Calculations on holes in hexagonal SrZnSn (No. 194) with r2SCAN + spin-orbit coupling (remark: The undoped crystal's own electrons and holes change the coefficient by 10 μV/K or more up to 10²⁰ per cm³ at 300 K, up to 10²⁰ at 600 K and up to 10²⁰ at 900 K, and the second set's often at heavier doping and lower temperature too. Those values, of which some even have their sign reversed, hang on the overlap, and on giving electrons and holes the same relaxation time. r2SCAN can close a real gap. HSE06 gives these bands no gap) yield a peak relaxation-time-normalized power factor at 300 K of 2.0 ×10¹⁰ W/(m K² s), a peak relaxation-time-normalized power factor at 600 K of 5.8 ×10¹⁰ W/(m K² s) and a peak relaxation-time-normalized power factor at 900 K of 13 ×10¹⁰ W/(m K² s).

Calculations on holes in cubic Cs2TiF6 (caesium hexafluorotitanate) (No. 225) with HSE06 + spin-orbit coupling (remark: The holes are so heavy that they may hop rather than move in bands, which the calculation assumes) yield a peak relaxation-time-normalized power factor at 300 K of 2.8 ×10¹⁰ W/(m K² s), a peak relaxation-time-normalized power factor at 600 K of 2.9 ×10¹⁰ W/(m K² s) and a peak relaxation-time-normalized power factor at 900 K of 3.3 ×10¹⁰ W/(m K² s).

With r2SCAN + spin-orbit coupling, we obtain for conduction-band electrons in orthorhombic dysprosium orthoaluminate a peak relaxation-time-normalized power factor at 300 K of 8.6 ×10¹⁰ W/(m K² s), a peak relaxation-time-normalized power factor at 600 K of 20 ×10¹⁰ W/(m K² s) and a peak relaxation-time-normalized power factor at 900 K of 34 ×10¹⁰ W/(m K² s).

With HSE06 + spin-orbit coupling, we obtain for holes in monoclinic Sr2PdZrO6 (No. 14) a peak relaxation-time-normalized power factor at 300 K of 21 ×10¹⁰ W/(m K² s), a peak relaxation-time-normalized power factor at 600 K of 38 ×10¹⁰ W/(m K² s) and a peak relaxation-time-normalized power factor at 900 K of 43 ×10¹⁰ W/(m K² s).

Calculations on holes in hexagonal BaCuAs (No. 187) with r2SCAN + spin-orbit coupling (remark: The undoped crystal's own electrons and holes change the coefficient by 10 μV/K or more up to 10¹⁸ per cm³ at 300 K, up to 10¹⁹ at 600 K and up to 10²⁰ at 900 K, and the second set's often at heavier doping and lower temperature too. Those values hang on the gap, and on giving electrons and holes the same relaxation time. r2SCAN usually makes a gap too narrow. HSE06 gives these bands a gap of 0.55 eV) yield a peak relaxation-time-normalized power factor at 300 K of 5.5 ×10¹⁰ W/(m K² s), a peak relaxation-time-normalized power factor at 600 K of 17 ×10¹⁰ W/(m K² s) and a peak relaxation-time-normalized power factor at 900 K of 31 ×10¹⁰ W/(m K² s).

Calculations on holes in orthorhombic ordered Rb0.5Li0.5NH2 (No. 62) with HSE06 + spin-orbit coupling yield a peak relaxation-time-normalized power factor at 300 K of 8.6 ×10¹⁰ W/(m K² s), a peak relaxation-time-normalized power factor at 600 K of 10 ×10¹⁰ W/(m K² s) and a peak relaxation-time-normalized power factor at 900 K of 9.9 ×10¹⁰ W/(m K² s).

Calculations on holes in ZnIn2GeN4 (I-42m) with HSE06 + spin-orbit coupling yield a peak relaxation-time-normalized power factor at 300 K of 23 ×10¹⁰ W/(m K² s), a peak relaxation-time-normalized power factor at 600 K of 62 ×10¹⁰ W/(m K² s) and a peak relaxation-time-normalized power factor at 900 K of 91 ×10¹⁰ W/(m K² s).

Calculations on holes in trigonal Ca4V2O9 (No. 165) with r2SCAN + spin-orbit coupling (remark: The holes are so heavy that they may hop rather than move in bands, which the calculation assumes) yield a peak relaxation-time-normalized power factor at 300 K of 4.7 ×10¹⁰ W/(m K² s), a peak relaxation-time-normalized power factor at 600 K of 3.7 ×10¹⁰ W/(m K² s) and a peak relaxation-time-normalized power factor at 900 K of 3.6 ×10¹⁰ W/(m K² s).